film of rhombohedral LaAlO3 (01-12) on Ta3N5 (110); r²SCAN+rVV10; minimum distance across the interface d_min: 1.94 Å
film of V6Si5 (110) on HfGeO4 (103); r²SCAN+rVV10 (remark: this method failed a lab check: work of separation); interface separation energy: 2.41 J/m²
Cu2ZnSiS4 (010) contacted by Al (110); r²SCAN+rVV10 with HSE06 band edges (remark: this method failed a lab check: a barrier's change between two metals on one substrate); n-type Schottky barrier: 1.42 eV; p-type Schottky barrier: 1.28 eV
HfGeO4 (001) with a monoclinic HfZrO4 (001) [ferroelectric hafnia (100)] overlayer; r²SCAN+rVV10 with HSE06 band edges; valence band discontinuity ΔE_v (positive if higher in the film): 0.360 eV; conduction band discontinuity ΔE_c (positive if higher in the film): -0.163 eV
film of ZrS3 (001) on OsAl2 (101); r²SCAN+rVV10; interface separation energy: 1.75 J/m²; minimum distance across the interface d_min: 2.23 Å; interface dipole: 0.366 eV
film of LaSb (100) on TaB2 (0001); r²SCAN+rVV10; interface separation energy: 2.38 J/m²; minimum distance across the interface d_min: 2.82 Å; interfacial contact potential: -1.14 eV
film of AcH2 (110) on RbTbSe2 (10-14), lattice match 2; r²SCAN+rVV10; minimum distance across the interface d_min: 2.39 Å; interface dipole: -0.676 eV
film of Ca4Sb2O (001) on trigonal SiO2 (01-11); r²SCAN+rVV10; interface separation energy: 0.764 J/m²; minimum distance across the interface d_min: 2.10 Å; interface dipole: -0.366 eV
film of MgCl2 (0001) on KTbS2 (10-14); r²SCAN+rVV10; interface separation energy: 0.195 J/m²; minimum distance across the interface d_min: 3.25 Å; interface dipole: -0.217 eV
film of BAs (110) on MgB7 (010); r²SCAN+rVV10; interface separation energy: 2.20 J/m²; minimum distance across the interface d_min: 1.91 Å; interface dipole: 1.01 eV
Sb (0001) in contact with Sc2Si2O7 (110); r²SCAN+rVV10 with HSE06 band edges; n-type Schottky barrier: 2.12 eV
film of Rh (110) on Pd5B2 (100); r²SCAN+rVV10; interface separation energy: 4.15 J/m²; minimum distance across the interface d_min: 2.04 Å; interfacial contact potential: -0.365 eV